{"compound": "TiMo₃S₆Te₂", "space_group": "P3m1", "system": "+3% biaxial strain in the (0001) plane", "method": "rVV10", "V/N [Å^3/atom]": 21.6}